Computed values

Task: estimate the PBEsol ΔSCF on r2SCAN+rVV10 geometries result for a Si atom (in C6H15O3Si; bonded to 3 O, and to O of the surface) of reacted Si(OEt)4 (split into C6H15O3Si (on O) and C2H5O (on Si)) on dried amorphous SiO2, with strained, exposed Si and 1.4 free OH per nm² (coverage 0.69 per nm²) (remark: its lab check passed, but had no case like this; one small patch, and a learned potential made the glass; the surface is metastable, as it has a lower form; other products may be lower).
Answer: core-level Si 2p3/2 binding energy (from the vacuum level of the adsorbate-free surface, calibrated to one measured line) 108.04 eV and core-level Si 2p3/2 binding-energy shift (relative to the substrate's own line) -0.53 eV

Q: What does RPBE ΔSCF on r2SCAN+rVV10 geometries give for a surface Si atom (bonded to Si and 3 Ti, and to C of the adsorbate; 0.1 Å above the adsorbate-free surface's top heavy atom) beside intact adsorbed CO on bare C54-TiSi2(001) (coverage 0.64 per nm²) (remark: its lab check passed, but had no case like this; the thin slab distorts; the surface is metastable, as it has a lower form)?
A: The core-level Si 2p3/2 binding energy (from the Fermi level, calibrated to one measured line) is 99.32 eV and the core-level Si 2p3/2 binding-energy shift (relative to the substrate's own line) is 0.25 eV.